DFT results

[r2SCAN] Si segregated at the Σ7 (321)[-111] symmetric tilt grain boundary in fcc Rh, Rh-site substitution at the loosest site, GB area per solute 0.81 nm² (remark: this method missed its lab check): segregation energy from a substitutional site in bulk Rh (negative if bound) = -0.35 eV